Simulation summary

We ran r²SCAN on an O vacancy occupied by a single H atom in amorphous In-Ga-Zn-O (In:Ga:Zn = 5:1:3) (charge state -1, H bonded to two Zn atoms (1.66 and 1.77 Å), closest O 2.76 Å away from H) (remark: a learned potential made the glass; this method's wavenumbers just missed their lab check) and found that its highest harmonic wavenumber of H is 1528 cm-1 and its Bader charge of H is -0.49 e.

When one H trapped in an O vacancy in amorphous Ga<sub>2</sub>O<sub>3</sub> (charge state -1, H bonded to two Ga atoms (1.57 and 2.07 Å), closest O 2.36 Å away from H) is calculated with r²SCAN (remark: a learned potential made the glass; this method's wavenumbers just missed their lab check), the highest harmonic wavenumber of H is 1838 cm-1 and the Bader charge of H is -0.43 e.